Computed values

PdScAlTe5 (P3m1), no spin; r²SCAN+rVV10; volume per atom 28.9 Å³/atom
Sr2Lu2O5 (Cmcm); DFT (r2SCAN); volume per atom 14.8 Å³/atom